Simulation summary

Formula  Symmetry  System  Method  Remark  Result  experimental value
K3BiTe3  P213  -  DD-r2SCANH with spin-orbit coupling  -  difference between the lowest direct and fundamental band gaps (E_dir − Eg) in DD-r2SCANH 0.08 eV  -
B22P3Se4  P-3m1  -  HSE  -  calculated smallest valence-to-conduction band separation at the same k-point 3.57 eV  -
Ti3NbN4  P63/mmc  spin-orbit: if heavy  r²SCAN  -  r2SCAN logarithmically averaged phonon energy ħω_log, with the spin-orbit coupling correction if any 32.7 meV; intrinsic London penetration depth from r²SCAN, with any correction for spin-orbit coupling 63 nm; intrinsic coherence length ξ0 (r²SCAN, SOC-corrected where applicable) 15 nm; superconducting gap variation across the Fermi surface (r2SCAN, SOC-corrected where applicable) 43 %; λep⟨(ħω)²⟩ in r²SCAN, including any correction for spin–orbit coupling 1484 meV²  -
La9BiP6S2  R-3  -  r²SCAN  -  volume 28.3 A^3/atom  -
Zn2BeFeSi2O8  R3  -  r2SCAN+U, quasi-harmonic to first order  -  average linear thermal expansion coefficient at room temperature (r2SCAN+U) 1.8 10⁻⁶/K; r2SCAN+U mean CLTE, 300 K to 1000 K 3.5 10⁻⁶/K; mean Grüneisen coefficient at room temperature using Hubbard-corrected r2SCAN 0.29; (∂p/∂T)_V (300 K, r2SCAN+U) 0.70 MPa/K  -
BaZn2As2  P-3m1  temperature: 300  Boltzmann equation in r2SCAN  -  κl,avg (300 K, phonon BTE, r2SCAN) 3.99 W m⁻¹ K⁻¹; r2SCAN BTE phonon thermal conductivity κph in the direction of poorest heat conduction at room temperature 2.95 W m⁻¹ K⁻¹; lattice thermal conductivity anisotropy ratio κ_max/κ_min at room temperature (BTE, r2SCAN) 1.53; mean phonon Γ/ω at room temperature (r2SCAN BTE) 2.31 %; off-diagonal share of the lattice thermal conductivity at room temperature from r2SCAN Boltzmann transport 2.98 %  -
Sr2Bi2CuTi3O12  C2  -  r²SCAN  the magnetic order is undecided  magnetic moment per atom 0.05 μ_B/atom  -
RbAgIn2Te4  C2/c  temperature: 300  Boltzmann equation in r2SCAN  -  κl,avg (300 K, phonon BTE, r2SCAN) 0.34 W m⁻¹ K⁻¹; r2SCAN BTE phonon thermal conductivity κph in the direction of poorest heat conduction at room temperature 0.21 W m⁻¹ K⁻¹; lattice thermal conductivity anisotropy ratio κ_max/κ_min at room temperature (BTE, r2SCAN) 1.98; average frequency-normalised phonon broadening at room temperature at the r2SCAN level 4.2 %; r2SCAN coherence fraction κC/(κP + κC) at room temperature 42 %  -
ReCoB  Pnma  no spin  r²SCAN  -  calculated energy gap 0.00 eV  -
Ba3Ir2O9  P6_3/mmc  -  a learned potential, harmonic, on a structure that the potential relaxed and DFT didn't  -  lowest zone-center optical phonon frequency (MLIP, imaginary shown as negative) 48 cm^-1; MLIP highest zone-center phonon frequency without the non-analytical correction 765 cm^-1; minimum phonon frequency over cell-doubling q-points with a machine-learned interatomic potential (negative values denote imaginary frequencies) 24 cm^-1; wavenumber of the largest imaginary mode from a machine-learned force field (written as negative, 0 if absent) 0 cm^-1; upper limit of the phonon spectrum predicted by an ML potential 765 cm^-1; average vibrational frequency calculated with a machine-learned force field 314 cm^-1  -
Ni2O3  C2/m  -  r2SCAN+U  -  formation energy per atom -0.89 eV per atom  Ni2O3 (phase not stated): formation enthalpy -489.5 kJ/mol
LiCu2AlS4 (100)  I-4  -  r²SCAN  -  surface energy per unit area 0.51 J/m^2  -
NaMnB4  Pbam  -  r²SCAN  -  volume 9.3 A^3/atom  -
RuOsGa2Al2  P4/mmm  -  r²SCAN  -  rigidity modulus 135 GPa; elastic modulus (E) 329 GPa  -
Ge4NbN7  F-43m  -  r²SCAN  -  volume 12.9 A^3/atom  -
Ga4Al2Sb5As (11-21)  P3m1  -  r2SCAN+rVV10  -  surface energy per unit area 0.70 J/m^2  -